Computed values

## Ta2TiC3 (space group Pmmm)
r2SCAN results
density of states within about 0.4 eV of the Fermi level: 0.299 states/eV per atom